## SiH2(SiH3)–Br + HF reaction in water (Si–Br cleavage, cluster model of Si following a halogen etch), adduct-free direct alternative to the lowest reaction path identified, at 1 M etchant with 3 more explicit waters
ωB97M-V/SMD//B3LYP-D4 results
remark: this method missed its lab check
Gibbs energy barrier at 25 °C (largest rise from the reactants or any minimum reached first): 29.3 kJ/mol

## Ge–N bond cleavage in Ge(OH)3-NH2 (a cluster model of an oxidized germanium nitride surface) by HF2⁻ in aqueous solution, 1 M etchant, 3 more waters treated explicitly, associative channel, distinct from the lowest-lying path found
r2SCAN-D4/SMD//B3LYP-D4 results
remark: this method missed its lab check
Gibbs energy barrier at 25 °C (largest rise from the reactants or any minimum reached first): 36.4 kJ/mol